Simulation summary

| crystal | system | theory | remark | molecular desorption activation energy from the local Arrhenius slope at 250 °C [eV] | log10(k_des/s⁻¹) for molecular desorption at 150 °C | log10(k_des/s⁻¹) for molecular desorption at 250 °C |
|---|---|---|---|---|---|---|
| bare Mo(110) | Mo(CO)6 adsorbed on a full inhibitor layer of trimethylamine (bound by NMe3 → C3H8N* + ½ H2; 3.3 per nm²), less one molecule per cell,, 1.54 nm² cell | transition-state theory on optB88-vdW//r2SCAN+rVV10 | not checked against measurements; with estimated vibrations | 0.89 | 10.0 | 12.0 |